Computed values

At the r²SCAN level, a neutral interstitial H atom (H$_{i}$) in Ba$_4$Ni in Fdd2 (supercell size: 30 atoms) shows a max. displacement of host atoms of 0.173 Å. According to r²SCAN, a neutral H interstitial in La6RuPt2Pd in R3 (30-atom cell) has a max. displacement of host atoms of 0.117 Å. At the r²SCAN level, a neutral Ca interstitial in Ca4Cu in Pm-3m (40-atom cell) shows a max. displacement of host atoms of 2.870 Å. According to r²SCAN, a neutral Si interstitial in Ge3Si3N8 in P-6 (28-atom cell) has a max. displacement of host atoms of 2.797 Å. According to r²SCAN, a neutral Sr self-interstitial (Sr$_{i}$) in SrRhO$_6$At in P312 (supercell size: 27 atoms) has a max. displacement of host atoms of 0.402 Å. According to r²SCAN, a neutral interstitial Li atom (Li$_{i}$) in Ba$_2$HfSe$_4$ in P2$_1$/m (supercell size: 28 atoms) has a max. displacement of host atoms of 0.277 Å. At the r²SCAN level, a neutral Cu interstitial in CsB3H3 in Fm-3m (28-atom cell) shows a max. displacement of host atoms of 0.529 Å. At the PBEsol level, a neutral Mg self-interstitial (Mg$_{i}$) in Mg$_3$MnN$_3$ in P-3 (supercell size: 42 atoms) shows a max. displacement of host atoms of 0.357 Å. According to r²SCAN, a neutral interstitial H atom (H$_{i}$) in ordered Cd$_{0.75}$Zn$_{0.25}$S in Cc (supercell size: 32 atoms) has a max. displacement of host atoms of 0.398 Å. At the HSE06 level, a neutral S vacancy defect (Vac$_{S}$) (3-fold site) in a sheet of Sb$_2$STe$_2$ (supercell size: 40 atoms) (remark: doubtful: the cells may differ in a second way, such as a distortion that only some of them made, so their differences needn't come from the stated change) shows a max. displacement of host atoms of 0.860 Å. At the r²SCAN level, a neutral interstitial B atom (B$_{i}$) in MnIr$_3$ in I4/mmm (supercell size: 32 atoms) shows a max. displacement of host atoms of 0.162 Å. According to r²SCAN, a neutral interstitial H atom (H$_{i}$) in Mg$_4$Pd$_3$ in R-3 (supercell size: 28 atoms) has a max. displacement of host atoms of 0.114 Å. According to r²SCAN, a neutral P interstitial in InAl3P4 in P-4m2 (64-atom cell) has a max. displacement of host atoms of 0.993 Å. At the r²SCAN level, a neutral oxygen vacancy in double perovskite Ba2CdWO6 in Fm-3m (30-atom supercell) shows a max. displacement of host atoms of 0.735 Å. At the r²SCAN level, a neutral interstitial H atom (H$_{i}$) in Ti$_5$Ge$_3$ in Fmmm (supercell size: 32 atoms) shows a max. displacement of host atoms of 0.050 Å. According to PBEsol, a neutral O self-interstitial (O$_{i}$) in sodium aurate in P2$_1$/m (supercell size: 32 atoms) has a max. displacement of host atoms of 0.492 Å. At the r²SCAN level, a neutral interstitial H atom (H$_{i}$) in Y$_2$Pt$_2$Pd$_4$B in I4/mmm (supercell size: 36 atoms) shows a max. displacement of host atoms of 0.106 Å. At the r²SCAN level, a neutral Ca self-interstitial (Ca$_{i}$) in Ca$_2$Zn$_3$Ga$_4$Al in P-4m2 (supercell size: 30 atoms) shows a max. displacement of host atoms of 1.227 Å. At the r²SCAN level, a neutral interstitial Li atom (Li$_{i}$) in BaAg$_2$IrF$_8$ in P2/m (supercell size: 36 atoms) shows a max. displacement of host atoms of 1.637 Å. According to PBEsol, a neutral interstitial O atom (O$_{i}$) in CaAu$_2$ in Imma (supercell size: 24 atoms) has a max. displacement of host atoms of 1.177 Å. According to r²SCAN, a neutral B self-interstitial (B$_{i}$) in CaFeB in P4/nmm (supercell size: 24 atoms) has a max. displacement of host atoms of 0.470 Å. According to r²SCAN, a neutral Au self-interstitial (Au$_{i}$) in Au$_5$Cu$_3$Sn$_8$ in P3m1 (supercell size: 48 atoms) has a max. displacement of host atoms of 0.400 Å. At the r²SCAN level, a neutral interstitial B atom (B$_{i}$) in Hf$_4$Zr$_3$N$_8$ in C2/m (supercell size: 30 atoms) shows a max. displacement of host atoms of 0.448 Å. According to r²SCAN, a neutral interstitial O atom (O$_{i}$) in Hf$_4$CuSi in P4/mcc (supercell size: 24 atoms) has a max. displacement of host atoms of 0.175 Å. At the PBEsol level, a neutral Y vacancy defect (Vac$_{Y}$) (14-fold site) in Y$_6$NiSn$_2$ in P-62m (supercell size: 27 atoms) shows a max. displacement of host atoms of 0.388 Å. According to r²SCAN, a neutral Ta self-interstitial (Ta$_{i}$) in La$_2$TaN$_3$O in Immm (supercell size: 35 atoms) has a max. displacement of host atoms of 0.827 Å. At the r²SCAN level, a neutral In self-interstitial (In$_{i}$) in ordered In$_{0.625}$Ga$_{0.375}$As in Pm (supercell size: 32 atoms) shows a max. displacement of host atoms of 0.175 Å. According to r²SCAN, a neutral S interstitial in AuCu2GaS4 in I-42m (32-atom cell) has a max. displacement of host atoms of 0.856 Å. According to r²SCAN, a neutral interstitial H atom (H$_{i}$) in Sc$_6$Al$_2$N in Fm-3m (supercell size: 36 atoms) has a max. displacement of host atoms of 0.006 Å. At the r²SCAN level, a neutral N self-interstitial (N$_{i}$) in ordered Hf$_{1.5}$Zr$_{0.5}$N in P-3m1 (supercell size: 36 atoms) shows a max. displacement of host atoms of 0.128 Å. At the r²SCAN level, a neutral N interstitial in rock-salt HfC in Fm-3m (54-atom cell) shows a max. displacement of host atoms of 0.588 Å. According to r²SCAN, a neutral interstitial Li atom (Li$_{i}$) in rubidium chlorochromate in P2$_1$/c (supercell size: 24 atoms) has a max. displacement of host atoms of 0.549 Å.